Computed values

At the SCAN level, PdAgAl2 in P4/mmm, No. 123 (remark: doubtful: it includes the strain energy of another functional's geometry) shows a formation energy from the elements of -0.60 eV per atom. According to MS2, BaSr2CaPd in P4/mmm, No. 123 (remark: doubtful: it includes the strain energy of another functional's geometry) has a formation energy from the elements of -0.21 eV per atom. At the DFT (r2SCAN) level, Mg2CdPd3Zn2 in Immm shows a formation energy from the elements of -0.52 eV per atom. At the r²SCAN+SOC level, ordered Ca2SnTe3.5Se0.5 in Pm, No. 6 shows a formation energy from the elements of -1.10 eV per atom. At the WC level, CoAuP in P4/nmm, No. 129 shows a formation energy from the elements of -0.18 eV per atom. According to RPA@r²SCAN, NiAlP in F-43m has a formation energy from the elements of -0.49 eV per atom. At the AM05 level, ZnSiSb2 in Pna21 (remark: doubtful: it includes the strain energy of another functional's geometry) shows a formation energy from the elements of 0.06 eV per atom. According to BEEF-vdW, Hf2TiNbGe2 in P-4m2, No. 115 (remark: doubtful: it includes the strain energy of another functional's geometry) has a formation energy from the elements of -0.62 eV per atom. According to DFT-PBEsol, lithium rubidium sulfate in F-43m, No. 216 has a formation energy from the elements of -1.98 eV per atom. At the DFT (r2SCAN) level, KScIn2I5Cl in P1, No. 1 shows a formation energy from the elements of -1.34 eV per atom. According to DFT-PBEsol, LiTaIrIn in F-43m, No. 216 has a formation energy from the elements of -0.41 eV per atom. At the r²SCAN+SOC level, Ag2MgGeSe2Te2 in C2, No. 5 shows a formation energy from the elements of -0.41 eV per atom. According to SevenNet-0 (machine-learned potential), Nb4VRu in P4/mmm, No. 123 has a formation energy from the elements of -0.05 eV per atom. At the optB88-vdW level, HfZrNbN3 in P63mc (remark: doubtful: it includes the strain energy of another functional's geometry) shows a formation energy from the elements of -1.77 eV per atom. At the DFT (r2SCAN) level, AgCu in P4/nmm, No. 129 shows a formation energy from the elements of 0.08 eV per atom. According to MS0, HgZn2S3 in R3m, No. 160 has a formation energy from the elements of -0.56 eV per atom. At the DFT (r2SCAN) level, Mo2Ru3Al in P4/mmm, No. 123 shows a formation energy from the elements of -0.21 eV per atom. According to DFT (r2SCAN), lanthanum tungsten nitride in Pmc21, No. 26 has a formation energy from the elements of -1.21 eV per atom. According to DFT (r2SCAN), Ti3Rh in Cmcm has a formation energy from the elements of -0.47 eV per atom. According to WC, RbSnSe2F in P21/m, No. 11 (remark: doubtful: it includes the strain energy of another functional's geometry) has a formation energy from the elements of -1.29 eV per atom. According to DFT (LDA), Tl4O4Cl2IBr in Fmm2 has a formation energy from the elements of -0.84 eV per atom. According to DFT-PBEsol, HfZr3Zn2 in P4mm has a formation energy from the elements of -0.18 eV per atom. According to DFT (LDA), Hf2RhPt3 in P4mm, No. 99 (remark: doubtful: it includes the strain energy of another functional's geometry) has a formation energy from the elements of -0.88 eV per atom. At the PET-OMat-S (machine-learned potential) level, ordered Mg0.5Zn0.5S0.5Se0.25Te0.25 in Pm, No. 6 shows a formation energy from the elements of -0.95 eV per atom.